DFT results

Compound & Space group & Method & Formation energy [eV atom⁻¹] & observed \\
\hline
magnesium monosulfide & P3m1, trigonal & DFT-PBEsol & -1.41 & MgS (Fm-3m): formation enthalpy = -346 kJ/mol (298.15 K) \\
ordered BeZnTe0.5S1.5 & Cm, monoclinic & DFT-PBEsol & -0.69 & - \\
Ti2V2C3 & R-3m & DFT-PBEsol & -0.63 & - \\
HgMnCl6 & C2/m, monoclinic & r²SCAN+rVV10 & -0.97 & - \\